Simulation summary

* tetragonal TiIn2Sn (P4/mmm, No. 123): r2SCAN (remark: the magnetic order is undecided) net magnetic moment μ 0.0 μ_B/atom
* Ca2PdIrF8 (P-1): HSE06 net magnetic moment μ 0.0 μ_B/atom
* chalcopyrite lithium aluminum telluride: HSE06 net magnetic moment μ 0.0 μ_B/atom
* orthorhombic molybdenum tetrafluoride (Fdd2, No. 43): r2SCAN+U+rVV10 net magnetic moment μ 0.0 μ_B/atom
* AlSbO3S (P-1): r2SCAN+rVV10 net magnetic moment μ 0.0 μ_B/atom
* MoGe2P6 (P-1): r2SCAN+rVV10 net magnetic moment μ 0.0 μ_B/atom
* Hf4CoPd5Sn4 (P-42m): r2SCAN net magnetic moment μ 0.0 μ_B/atom
* cubic Sr2ZnSeO6 (Fm-3m, No. 225): r2SCAN net magnetic moment μ 0.0 μ_B/atom
* tetragonal GeW2O7 (P4/nmm, No. 129): r2SCAN+U+rVV10 net magnetic moment μ 0.0 μ_B/atom
* orthorhombic W2NiCu (Pbcm, No. 57): r2SCAN net magnetic moment μ 0.0 μ_B/atom
* monoclinic CuAuGeSe3 (Cc, No. 9): r2SCAN+rVV10 net magnetic moment μ 0.0 μ_B/atom
* cubic MgMnNi4 (F-43m, No. 216): r2SCAN net magnetic moment μ 1.0 μ_B/atom